Simulation summary

## ZnBa₂O₃ [Immm, No. 71], on the lattice of Sr2ZnO3
HSE results
mean distance to the nearest neighbour: 2.169 Å
mean distance from the Ba site to its 7 nearest neighbours: 2.624 Å

## Al₄As₃Bi [P4̄3m, No. 215], on the lattice of Ga4As3Bi
r²SCAN results
mean distance to the nearest neighbour: 2.511 Å
mean distance from the Al site to its 4 nearest neighbours: 2.530 Å